Computed values

Within rev-vdW-DF2, a single Rh adatom on diamond(111), with one H on each top C atom (remark: the same calculation in r2SCAN+rVV10 missed its lab check on barriers; it has partly or wholly broken a bond of the surface) is found to have a hopping diffusion barrier E_hop along the lowest-barrier direction of 1.154 eV. Within GGA-PBEsol, a single Mo adatom on the Mo_0.75Pd_0.25 surface alloy on Mo(110) (alloyed in the top layer only) (remark: not checked against measurements; the added element's arrangement is assumed) is found to have a hopping diffusion barrier E_hop along the lowest-barrier direction of 1.199 eV and an adatom–surface atom exchange barrier, Eex of 1.006 eV. Within r2SCAN+rVV10, a single Ru adatom on a pseudomorphic Pd monolayer on Ru(0001) (remark: not checked against measurements; the added element's arrangement is assumed) is found to have a hopping diffusion barrier E_hop along the lowest-barrier direction of 0.103 eV. an isolated W adatom on Cu(111) under 1.5% biaxial compressive strain was studied in GGA-PBEsol (remark: not checked against measurements), where its hopping diffusion barrier E_hop along the lowest-barrier direction equals 0.033 eV. Within r2SCAN+rVV10, an isolated B adatom on Ir(111) (remark: this method missed its lab check on barriers) is found to have a hopping diffusion barrier E_hop along the lowest-barrier direction of 0.597 eV. Within rev-vdW-DF2, a single Cu adatom on TiN(111), with a full layer of O in the places of the next N, and H on one O in three (remark: the same calculation in r2SCAN+rVV10 missed its lab check on barriers; the adatom is only metastable, as it can react with the surface; an idealized termination) is found to have a hopping diffusion barrier E_hop along the lowest-barrier direction of 0.109 eV. a single Co adatom on Co(0001) with Ta in a quarter of its top layer was studied in r2SCAN+rVV10 (remark: not checked against measurements; the added element's arrangement is assumed), where its hopping diffusion barrier E_hop along the lowest-barrier direction equals 0.735 eV and its adatom–surface atom exchange barrier, Eex equals 1.119 eV. a single Co adatom on In-substituted Ta(110) (In in 1/4 of the top layer) was studied in RPBE (remark: not checked against measurements; functionals disagree on its spin; the added element's arrangement is assumed), where its hopping diffusion barrier E_hop along the lowest-barrier direction equals 1.271 eV and its adatom–surface atom exchange barrier, Eex equals 0.752 eV. Cu/Ti(0001) (single adatom, 3% biaxial tensile strain) was studied in RPBE (remark: not checked against measurements), where its hopping diffusion barrier E_hop along the lowest-barrier direction equals 0.035 eV. a single Al adatom on θ-TaN(0001), with a full layer of NH in the places of the next N was studied in RPBE (remark: the same calculation in r2SCAN+rVV10 missed its lab check on barriers; an idealized termination), where its hopping diffusion barrier E_hop along the lowest-barrier direction equals 0.728 eV. an isolated Mo adatom on Cl-terminated Si(100)-(2×1) (one Cl per dimer atom) was studied in r2SCAN+rVV10 (remark: this method missed its lab check on barriers; the search for paths was incomplete; the adatom is metastable, as it's lower once it enters or rearranges the surface; it may sink or react before it hops; a saddle lies slightly off the traced path; it lies within the top layers, so is no ordinary adatom; assumes that the spin changes freely along the path), where its hopping diffusion barrier E_hop along the lowest-barrier direction equals 0.942 eV and its second-lowest directional hopping barrier for surface diffusion equals 1.024 eV. Within GGA-PBEsol, a single Cu adatom on W(110) under 1.5% of biaxial tension (remark: not checked against measurements) is found to have a hopping diffusion barrier E_hop along the lowest-barrier direction of 0.341 eV. Within RPBE, a single Mo adatom on Rh(111) covered by one pseudomorphic Co layer (remark: not checked against measurements; the adatom is metastable, as it's lower once it enters or rearranges the surface; it's partly embedded in the top layer; the added element's arrangement is assumed) is found to have a hopping diffusion barrier E_hop along the lowest-barrier direction of 0.543 eV and an adatom–surface atom exchange barrier, Eex of 0.497 eV.